Mg2Ga [#190], r2SCAN structure / HSE06 + Boltzmann transport with a constant relaxation time (remark: the same calculation in r2SCAN missed its lab check on Hall coefficients for a constant mean free path) / weak-field ordinary Hall coefficient at 295 K with the magnetic field along the a axis 2.17 ×10⁻¹⁰ m³/C / low-field ordinary Hall coeff. (295 K, B ∥ c, n-type negative) 5.71 ×10⁻¹⁰ m³/C / directionally averaged low-field Hall coefficient R_0 at T = 295 K 3.35 ×10⁻¹⁰ m³/C
a-HfO2 with a surface OH coverage of 6.7 per nm², reaction O-H* + HfCp(NMe2)3 → O-Hf(C5H5)(NMe2)2* + HNMe2 (HfCp(NMe2)3 = (cyclopentadienyl)tris(dimethylamido)hafnium) at a full inhibitor layer of ethanol (bound by EtOH + OH* → C2H5O* + H2O; 5.9 per nm²), 1.19 nm² cell / rev-vdW-DF2//r²SCAN+rVV10 (remark: not checked against measurements; a surface atom is drawn up, over an unknown barrier; an unconfirmed saddle; one patch of a glass that a learned potential made) / transition-state energy referenced to the reactants at infinite separation 1.78 eV / energy barrier with respect to the adsorbed state 2.48 eV / shift of the transition-state energy by the inhibitor, inhibited less uninhibited surface, each at its best site 3.18 eV
amorphous In-Ga-Zn-O (In:Ga:Zn = 1:1:2), In atom (neighbours O at 2.10, 2.12, 2.23, 2.24 and 2.26 Å; nearest metal Ga at 3.11 Å; 1.98 Å from the defect) at an O vacancy holding one H (charge 0; as H on metal; the missing O was bonded to 1 In, 1 Ga and 2 Zn; nearest metals In at 2.0 Å, In at 2.0 Å, Zn at 2.1 Å, Ga at 2.6 Å and Zn at 3.3 Å) / r²SCAN (remark: not checked against measurements; a learned potential made the glass; it may ionize in a larger cell; this method's Ga and In couplings were 30 to 70% too small in two measured radicals; the isotropic part lacks core polarization; this form is never the stable one in HSE06) / a_iso(¹¹⁵In) 1349 MHz / ¹¹⁵In hyperfine interaction along the principal axis of weakest coupling 1310 MHz / ¹¹⁵In HFCC (intermediate-magnitude principal component) 1318 MHz / principal value of A(¹¹⁵In) with the largest magnitude 1419 MHz
monoclinic ZrO2, Ru(Zr) center, net spin 1 μB at charge -1 and 0 μB at charge -2 / HSE (remark: the host also self-traps holes; such values missed their lab check) / spectral width of the emission at T = 0 K (h⁺ capture, initial q = -2) 0.52 eV
process e⁻ + RhH(OAc)2 → RhH(OAc)⁻ + OAc (DEA, gas phase) / ωB97M-V//ωB97X-D3(BJ) (remark: not checked against measurements) / thermodynamic threshold energy at 0 K 2.37 eV
amorphous In-Ga-Zn-O (In:Ga:Zn = 1:4:1), O atom (bonded to 3 Ga; 3.14 Å from the defect) at an O vacancy (charge +2; the missing O was bonded to 1 In and 2 Ga; nearest metals Ga at 2.6 Å, In at 2.7 Å, Ga at 3.1 Å, Ga at 3.3 Å and Zn at 3.4 Å) / r²SCAN (remark: not checked against measurements; a learned potential made the glass; includes a lasting rearrangement of the glass; without the cell's charged background, about 0.2 eV higher per unit of positive charge; with the core hole its sign may differ) / initial-state oxygen 1s core-electron binding energy minus its mean value in the film without defects 1.05 eV / O 1s binding energy shift in the initial-state approximation, relative to the same atom without the defect 0.11 eV
Si(nPr)(OMe)3 adsorbed on amorphous SiO2 with 2.1 OSiMe3 and 2.1 OH per nm², coverage 0.69 per nm², intact / rev-vdW-DF2//r²SCAN+rVV10 (remark: not checked against measurements; one small patch, and a learned potential made the glass; the surface is metastable, as it has a lower form) / ΔE_ads (negative means binding) -0.71 eV
Ta in place of one Al atom 4.7 Å below the Al(111) surface / BEEF-vdW on rescaled rev-vdW-DF2 geometries (remark: the same calculation in rev-vdW-DF2 missed its lab check on pure metals) / E_sub (Ta replacing Al, solid Ta and Al as references) -0.86 eV
H at an interstitial site in low-density amorphous InGaZnO4, ρ = 5.24 g cm⁻³, mean over samples / HSE06 + transition-state theory with r²SCAN prefactors (remark: a learned potential made the glass; the activation energy is too high, to judge by measurements) / E_a from an Arrhenius fit of the defect diffusivity over 100–400 °C, charge state +1 1.21 eV
dissociative (e,2e) reaction of gas-phase PdBr yielding Pd⁺ and atomic Br / r²SCAN-D4//ωB97X-D3(BJ) (remark: not checked against measurements; includes a large, rough spin-orbit shift) / thermodynamic threshold energy at 0 K 11.13 eV
Cl atom loss from gaseous RhOCl2 to form RhOCl / ωB97M-V//ωB97X-D3(BJ) (remark: not checked against measurements) / ΔE_diss(0 K) 2.65 eV
O-deficient, Sc-doped monoclinic Hf0.5Zr0.5O2 (P21/c), 6.25% of cation sites holding Sc and 1.56% of O sites empty for charge neutrality, clamped to the polar phase's (111) plane at -1% biaxial strain, in its own lowest orientation, one quasi-random Hf15Zr15Sc2O63 cell / r²SCAN+rVV10 (remark: not checked against measurements; the monoclinic phase is strongly distorted) / smallest of the three pseudocubic lattice parameters 5.059 Å / second-longest pseudocubic lattice parameter 5.161 Å / max(a_pc, b_pc, c_pc) 5.350 Å